DFT results

When K2NaAsCl6 (Fm-3m) is calculated with PBE, the electron effective mass is 0.55 electron masses.

We ran PBE on the magnesium cadmium zinc selenide MgCdZn₂Se₄ (Pm) (under biaxial strain of -0.8% in the (001) plane) and found that its volume is 25.7 Å³ per atom.